Calculated properties

r2SCAN+rVV10 predicts that tetragonal La5InTe4 (I4/m, No. 87) has an absorption of a small sphere in water (400 to 700 nm) of 20 μm²/μm³ and an absorption of a small sphere in water (700 to 1350 nm) of 11 μm²/μm³.